A sheet of InTe (+1% biaxial strain in its plane) was studied in DFT-LDA, where its electron affinity equals 4.11 eV.